Crystal, Case, Functional, Remark, Mean Bader charge of Na [e], Mean Bader charge of Hf [e], Mean Bader charge of O [e]
tetragonal P42/nmc HfO2 with Na substituting 6.25% of the cation sites and charge-compensating vacancies on 4.69% of the O sites, "stress-free, Hf30Na2O61 SQS supercell, one configuration", r2SCAN+rVV10, "the tetragonal cell is distorted, and is tetragonal only on average", 0.88, 2.73, -1.37